First-principles data

At the PBE+U level, triclinic K2Mn(SO4)2·2H2O (P-1) shows a formation enthalpy of -1.80 eV per atom. In experiments on K2Mn(SO4)2(H2O)2 (phase not stated), the formation enthalpy is -1.697 eV/atom (298 K).

According to HSE06+D3, hexagonal Mo5Ge3 (P6_3/mcm) has a formation enthalpy of -0.08 eV per atom.